compound; symmetry; case; functional; remark; result
reaction Cu(hfac)* → Cu(CF3C(O)CC(CF3)O)* + H* on Al/Cu-terminated η2-CuAl(001) (axes b < c < a); -; hfac: hexafluoroacetylacetonate; r2SCAN+rVV10//rev-vdW-DF2; this method puts whole depositions too far uphill; surface reaction energy ΔE, each adsorbate in its own cell 1.26 eV
ordered inverse spinel O4SnZn2; P4122, No. 91; C in an interstitial position, chemical potentials referenced to the elemental phases; HSE06; "a lower state may be missing; not checked against measurements"; "energy of defect formation with the Fermi level at the gap centre 1.34 eV; thermodynamically stable charge state at EF = E_VBM + Eg/2 4 e; ΔEf(q = +4) with the Fermi energy at the VBM -5.28 eV; ΔEf(q = +2) with the Fermi energy at the VBM -0.93 eV; ΔEf(q = 0) with the Fermi energy at the VBM 5.17 eV"
rhombohedral AlLaO3; -; O-site N, μ_tot(q = +4) = 1 μB, μ_tot(q = +3) = 0 μB; DD-r2SCAN; "it has rearranged away from the named sites; such values missed their lab check"; "ΔE_rel at q = +4, initial geometry q = +3 1.37 eV; Huang–Rhys factor for lattice relaxation after the charge-state change +3 → +4, evaluated in charge state +4 37; effective phonon frequency ħΩ for charge state +4 in the +4/+3 configuration coordinate diagram 32 meV; ΔE_rel at q = +3, initial geometry q = +4 1.69 eV; Huang–Rhys factor for lattice relaxation after the charge-state change +4 → +3, evaluated in charge state +3 39; effective phonon frequency ħΩ for charge state +3 in the +4/+3 configuration coordinate diagram 39 meV"
pristine Ru(0001); -; "surface Ru atom (bonded to 9 Ru, and to C of the adsorbate; level with the adsorbate-free surface's top heavy atom) beside reacted Ru(EtCp)2 (rearranged), coverage = 0.99/nm2"; RPBE ΔSCF on r2SCAN+rVV10 geometries; "its lab check passed, but had no case like this; other products may be lower"; "binding energy of the Ru 3d5/2 photoemission line (zero at the Fermi level, calibrated using one measured line) 279.73 eV; EB(Ru 3d5/2) − EB(substrate Ru 3d5/2) -0.26 eV"
H-covered Ge(110); -; reaction H* + H* → H2(g) (recombinative desorption) at two top atoms that face each other across a trough (Ge-H and Sn-H), 1.36 nm² cell; r2SCAN+rVV10; this method missed its lab check on barriers; "E_act 1.37 eV; reverse barrier from the adsorbed products 0.08 eV; energetic span δE, max(Ej − Ei) with state j after state i, desorption included 1.37 eV"
bare Mo(110) surface; -; "band of the symmetric W-F stretch of F bonded to Mo and W (mixed with the Mo-F stretch of F bonded to Mo and W; one mode per cell) at the reacting site after the step WF4* → WF3* + F* (earlier: WF6 dissociates at its bond to F, then the fragment gives F to the face), simulation cell of 1.1 nm²"; r2SCAN+rVV10; "such values missed their lab check in r2SCAN+rVV10; the product may have lower forms"; harmonic frequency 488 cm^-1
clean In0.5Ga0.5As(110) surface; -; O atom (bonded to O, and to Ga and In of the surface) of intact adsorbed O2, coverage = 0.69/nm2; r2SCAN on r2SCAN+rVV10 geometries; "the alloy is an ordered stand-in; a bond of the surface opens"; Q_Bader of O (ground state) -0.72 e
α-quartz SiO2(0001) with 9.7 geminal OH groups per nm²; -; etch step (*O)2Si(OH)2 + HCl(g) + H2O(g) → (*O)2SiCl(OH) + H2O(g) + H2O(g) (HCl replacing OH, with H2O as the proton's relay), cell area 1.44 nm²; r2SCAN+rVV10; "this method missed its lab check on barriers; a higher saddle may lie on the way; the saddle covers only a later part of the step; the saddle covers only part of the step"; reverse barrier from the adsorbed products 0.51 eV
N dangling bond (backed by two Si) near the interface of Si3N4 on GaN(1-100); -; 3.4 Å into the amorphous Si3N4 from interface 2, Fermi level at the VBM of GaN, against H2 molecules; HSE06; "one site in one model; not checked against measurements"; "formation energy starting from the H-saturated site, charge state q = +1 0.15 eV; formation energy starting from the H-saturated site, charge state q = 0 2.22 eV; formation energy starting from the H-saturated site, charge state q = -1 4.51 eV"
non-crystalline In-Ga oxide of metal composition In:Ga = 1:5; -; O atom (neighbours Ga at 1.89 Å (which has 4 O), Ga at 1.93 Å (5 O), In at 2.25 Å (6 O), Ga at 2.26 Å (5 O)), quenched structure 6, no defects, broadening of 1 eV, energy axis shifted so the ZnO peak matches experiment; r2SCAN with half a core hole; "not checked against measurements; a learned potential made the glass"; "O K-edge absorption intensity at the top of peak 1 of 2 (as a cross section) 1.17 Mb; O K-edge XAS intensity at the top of peak 2 of 2 (as a cross section) 0.91 Mb"
C on N's site with added H near the interface of Al2O3 on GaN(0001); -; d = 1.5 Å into GaN, interface 1: Ga-polar GaN(0001)/Al2O3; r²SCAN; "one site in one model; its depth differs with its charge; not checked against measurements"; "detachment energy of hydrogen as a free atom, with the charge state staying at +1 4.29 eV; detachment energy of hydrogen as a free atom, with the charge state staying at 0 3.70 eV; Eb vs. free H atom (EF = Ev + Eg/2 in GaN, > 0 if bound) 2.91 eV; E_bind(H) (isolated-atom reference, exothermic positive, EF = E_CBM of GaN) 1.73 eV"
cyclo[CH(SiH)CHCHCHCH]* -> (Cp)* + SiH* on Si-terminated Mo5Si3(110); -; -; harmonic transition-state theory on optB88-vdW//rev-vdW-DF2; the same calculation in rev-vdW-DF2 missed its lab check on barriers; "log10 of the forward rate constant in s⁻¹ at 200 °C 3.1; log10 of the forward rate constant in s⁻¹ at 300 °C 4.9; log10 of the forward rate constant in s⁻¹ at 400 °C 6.1; log10 of the site-normalized backward rate constant in s⁻¹ at unit coverages, 300 °C 6.7"